Mg2Co3Si in R-3m
functional: PBEsol
modulus of rigidity (G): 62 GPa
Young's modulus E: 163 GPa

tetragonal Ti3MgN4 in #139
functional: r²SCAN
net magnetic moment μ: 0.00 μB/atom